First-principles data

Formula  Space group  Case  Theory  Energy of the first O K-edge peak below the conduction band minimum (BSE) [eV]  O K-edge linear dichroism [Mb]
ordered Rb1.5K0.5LiYOF5  C2/c  element: O  BSE on r²SCAN  6.4  17.32
Ca2Hf2OF12  Cm  element: O  BSE on r²SCAN  8.7  23.20
TaOI3  C2/m  element: O  BSE on r²SCAN  0.1  4.26